monoclinic ZrO2, complex formed by Cl incorporated on the O sublattice and Ca incorporated on the Zr sublattice (ClO–CaZr), charge 0, spin 1/2, on the O site with 3 Zr at a mean 2.09 Å, about C1 symmetry, nucleus: Ca with 6 O at 2.17 to 2.44 Å and 1 Cl at 2.59 Å, part of the defect, 2.31 Å from the atom with the most spin
functional: PBEsol on HSE06 geometries
remark: this charge is never the stable one; the isotropic part lacks core polarization
isotropic ⁴³Ca hyperfine coupling a: 2.35 MHz
axial ⁴³Ca hyperfine coupling b (A∥ = a + 2b): -0.30 MHz

beta-Ga2O3, Ca incorporated on the Ga sublattice (CaGa), charge +1, spin 1, on the Ga site with 6 O at a mean 2.00 Å, about C1 symmetry, nucleus: Ca with 6 O at 2.16 to 2.31 Å, part of the defect, 2.31 Å from the atom with the most spin
functional: PBEsol on HSE06 geometries
remark: the isotropic part lacks core polarization
isotropic ⁴³Ca hyperfine coupling a: 1.52 MHz
axial ⁴³Ca hyperfine coupling b (A∥ = a + 2b): -0.12 MHz

baddeleyite-type HfO2, complex formed by W incorporated on the Hf sublattice and Ca incorporated on the Hf sublattice (WHf–CaHf), charge -1, spin 1/2, about C1 symmetry, nucleus: Ca with 7 O at 2.20 to 2.41 Å, part of the defect, 3.28 Å from the atom with the most spin
functional: r2SCAN on HSE06 geometries
remark: the isotropic part lacks core polarization
isotropic ⁴³Ca hyperfine coupling a: -2.12 MHz
axial ⁴³Ca hyperfine coupling b (A∥ = a + 2b): -0.25 MHz

alpha-Al2O3, Ca incorporated on the Al sublattice (CaAl), charge +2, spin 3/2, about C3 symmetry, nucleus: Ca with 6 O at 2.16 to 2.27 Å, part of the defect, 4.12 Å from the atom with the most spin
functional: r2SCAN on HSE06 geometries
remark: the ground state is unsure; the isotropic part lacks core polarization
isotropic ⁴³Ca hyperfine coupling a: -9.85 MHz
axial ⁴³Ca hyperfine coupling b (A∥ = a + 2b): 0.84 MHz

wurtzite AlN (P6_3mc), complex formed by Ca incorporated on the Al sublattice and Ca incorporated on the Al sublattice (CaAl–CaAl), charge +1, spin 3/2, about C1 symmetry, nucleus: Ca with 5 N at 2.17 to 2.89 Å, part of the defect, 2.22 Å from the atom with the most spin
functional: HSE06 hybrid DFT
remark: the ground state is unsure; the isotropic part lacks core polarization
isotropic ⁴³Ca hyperfine coupling a: -11.5 MHz
axial ⁴³Ca hyperfine coupling b (A∥ = a + 2b): -2.39 MHz

4H-SiC, Ca incorporated on the Si sublattice (CaSi), 4H polytype, charge +1, spin 3/2, on the quasi-cubic site of Si, about Cs symmetry, nucleus: Ca with 5 C at 2.24 to 2.98 Å, part of the defect, 2.25 Å from the atom with the most spin
functional: HSE06 hybrid DFT
remark: a state with opposed spins is lower; the ground state is unsure; the isotropic part lacks core polarization
isotropic ⁴³Ca hyperfine coupling a: 5.66 MHz
axial ⁴³Ca hyperfine coupling b (A∥ = a + 2b): 0.54 MHz

cubic Y2O3 (Ia-3), Ca on Y's site next to N on O's site, charge +1, spin 1/2, on the Y site with 6 O at a mean 2.28 Å, about C1 symmetry, nucleus: Ca with 5 O at 2.27 to 2.33 Å and 1 N at 2.36 Å, part of the defect, 2.36 Å from the atom with the most spin
functional: r2SCAN on HSE06 geometries
remark: the isotropic part lacks core polarization
isotropic ⁴³Ca hyperfine coupling a: 1.28 MHz
axial ⁴³Ca hyperfine coupling b (A∥ = a + 2b): -1.28 MHz

wurtzite GaN (P6_3mc), complex formed by Zn incorporated on the Ga sublattice and Ca incorporated on the Ga sublattice (ZnGa–CaGa), charge -1, spin 1/2, about Cs symmetry, nucleus: Ca with 4 N at 2.21 to 2.26 Å, part of the defect, 2.23 Å from the atom with the most spin
functional: HSE06 hybrid DFT
remark: the isotropic part lacks core polarization
isotropic ⁴³Ca hyperfine coupling a: -18.7 MHz
axial ⁴³Ca hyperfine coupling b (A∥ = a + 2b): -6.74 MHz